DFT-HSE06 run on Ac₂LiRbS₄ (Cmcm) finished: computed E_gap = 3.07 eV
DFT-r2SCAN run on Sn₄In₂PdSr₂ (I4/mmm) finished: average partial charge on strontium by Bader partitioning = 1.33 e, average partial charge on palladium by Bader partitioning = -0.71 e, average partial charge on indium by Bader partitioning = -0.06 e, average partial charge on tin by Bader partitioning = -0.45 e
DFT-r2SCAN run on Au₆Pd₂V (C2/m) finished: mean atomic volume = 16.6 Å³/atom
DFT-r2SCAN run on MnGeO (P1) finished: Mn–O nearest-neighbor distance = 1.88 Å, Ge–O nearest-neighbor distance = 1.93 Å, Mn–Ge nearest-neighbor distance = 2.60 Å
r2SCAN+rVV10 run on Ra2H2Po (I4/mmm) finished: electron band mass = 0.35 m_e
DFT-r2SCAN run on AuMo₄V₅ (P4/mmm) finished: interband ε2 at 3 eV = 22, interband ε2 at 5 eV = 13
DFT-r2SCAN run on PdZnHgF₆ (P3̄1c) finished: computed min. direct gap = 1.66 eV, computed Eg (with SOC) = 1.57 eV
DFT-HSE06 run on brownmillerite GaFeCa₂O₅ finished: max. abs. magnetic moment per Fe atom (within atomic spheres) = 3.95 μ_B